DFT results

Formula  System  Theory  Remark  Energy of reaction for ligand uptake [eV]
beta-ZrF4 (-111)  reaction Zr(OCH3)* + F* + CH3OH(g) → Zr(OCH3)2* + HF(g) at a top Zr atom (originally bonded to 6 F), surface unit cell of 1.80 nm²  r²SCAN+rVV10  not checked against measurements  0.29